Computed values

Si–F group in place of an Si–O• dangling bond near the interface of amorphous SiO2 on monolayer MoS2, 0.5 Å into the amorphous SiO2 from interface 1 by HISS (remark: one site in one model; not checked against measurements) → passivation reaction energy (negative if exothermic) exchanging atoms with F2 molecules and O2 molecules (Fermi level at mid-gap of monolayer MoS2) -3.56 eV